First-principles data

Task: estimate the HSE06+D3 result for BiAg<sub>4</sub>Sb<sub>3</sub>O<sub>4</sub>S<sub>4</sub> (No. 107) (remark: doubtful: the cell and its end members may not have kept one structure).
Answer: E<sub>mix</sub> (ref. AgBiOS and AgSbOS, both P4/nmm) -7.919 meV per atom

Q: What does r²SCAN+D3(BJ) give for Bi<sub>3</sub>Ag<sub>4</sub>SbO<sub>4</sub>S<sub>4</sub> (No. 107) (remark: doubtful: the cell and its end members may not have kept one structure)?
A: The E<sub>mix</sub> (ref. AgBiOS and AgSbOS, both P4/nmm) is -9.036 meV per atom.